formula & space group & case & method & remark & result \\
\hline
4H-SiC & P63mc & S on C's site next to interstitial N, 4H polytype, charge 0, spin 1/2, on the hexagonal site of C, about C1 symmetry, nucleus: C with 4 Si at 1.86 to 1.90 Å, 1.86 Å from the atom with the most spin & DD-PBE0 on HSE06 geometries & this charge is never the stable one; rough, as it's sensitive to the k-mesh & carbon-13 contact hyperfine coupling 25.7 MHz; dipolar ¹³C hyperfine coupling constant T (A∥ = a$_{iso}$ + 2T) 1.94 MHz \\
C & Fd-3m & Au on C's site, charge +2, spin 1/2, about C3v symmetry, nucleus: C with 3 C at 1.48 to 1.51 Å and 1 Au at 1.90 Å, 3.16 Å from the atom with the most spin, mean of 3 alike & PBEsol on HSE06 geometries & - & carbon-13 contact hyperfine coupling 2.32 MHz; dipolar ¹³C hyperfine coupling constant T (A∥ = a$_{iso}$ + 2T) 5.08 MHz; Voronoi atomic spin population ρ 0.041 electrons \\